Computed values

GGA-PBEsol gives random substitution of zirconium by silicon in ZrSi2 (Cmcm) (c = 11.8/100 per lattice site, or 35% relative to Zr sites only) (remark: the lattice partly rebuilt itself on relaxing; not fully relaxed) a shortest distance from Zr to the nearest Zr of 3.36 Å, a shortest distance from Zr to the nearest Si of 2.62 Å and a shortest distance from Si to the nearest Si of 2.27 Å.